Calculated properties

According to RPBE, TiNbSi2 (Pmm2) (remark: doubtful: it includes the strain energy of another functional's geometry) has a formation energy of -0.4 eV/atom.
According to PET-OMAD-S (machine-learned potential), MgHgSe2 (P-4m2) has a formation energy of -0.7 eV/atom.
At the PET-MAD-S 1.6 (machine-learned potential) level, Sc3InN4 (R-3m) shows a formation energy of -1.6 eV/atom.
At the AM05 level, LaInSb (I4_1md) (remark: doubtful: it includes the strain energy of another functional's geometry) shows a formation energy of -0.6 eV/atom.
According to vdW-DF-C09, HfSi5N8 (Pm) (remark: doubtful: it includes the strain energy of another functional's geometry) has a formation energy of -1.3 eV/atom.
At the GGA-PBEsol level, Pb2CdSn3Te6 (P4/mmm) shows a formation energy of -0.3 eV/atom.
According to SevenNet-0 (machine-learned potential), HfSi3O8 (C2/m) has a formation energy of -2.7 eV/atom.
According to GGA-PBEsol, Na4SrCS (P-6m2) has a formation energy of 0.1 eV/atom.
At the GGA-PBEsol level, Al4HfGeSi2O14 (Cm) shows a formation energy of -2.9 eV/atom.
According to GGA-PBE, Sr2NbRuO6 (C2/m) (remark: doubtful: it includes the strain energy of another functional's geometry) has a formation energy of -2.4 eV/atom.
According to GGA-PBEsol, BAlN2 (P-4m2) has a formation energy of -1.1 eV/atom.
At the GGA-PBE level, SnPbSSe (R3m) shows a formation energy of -0.5 eV/atom.
At the SCAN level, In2TeSe (R3m) (remark: doubtful: it includes the strain energy of another functional's geometry) shows a formation energy of -0.5 eV/atom.
According to PBE+D3(BJ), In3Ga3AlP7 (R3m) (remark: doubtful: it includes the strain energy of another functional's geometry) has a formation energy of -0.3 eV/atom.
At the DFT-LDA level, In4Al2B2Sb3As5 (Amm2) shows a formation energy of 0.0 eV/atom.
According to MACE-MPA-0 (machine-learned potential), Ba2TaSnO6 (P4/mmm) has a formation energy of -2.7 eV/atom.
According to GGA-PBE, TmFe6Co6C6 (R-3m) has a formation energy of 0.0 eV/atom.
According to revPBE, Sr2SnTiO6 (I4/m) (remark: doubtful: it includes the strain energy of another functional's geometry) has a formation energy of -2.5 eV/atom.
At the PET-OMat-S (machine-learned potential) level, TiNbC2 (P-6m2) shows a formation energy of -0.1 eV/atom.
At the GGA-PBEsol level, Pt2SbAs (P-6m2) shows a formation energy of -0.3 eV/atom.
According to GGA-PBE, Fe4Au2Ge2Si5 (C2/m) has a formation energy of -0.2 eV/atom.
According to GGA-PBEsol, Be2Cd4SeTe5 (Pmm2) has a formation energy of -0.4 eV/atom.
According to GGA-PBE, rhombohedral PbZrO3 (R3m) has a formation energy of -2.5 eV/atom.
According to rSCAN, Pt2Pd2GeSi3 (Pm) (remark: doubtful: it includes the strain energy of another functional's geometry) has a formation energy of -0.5 eV/atom.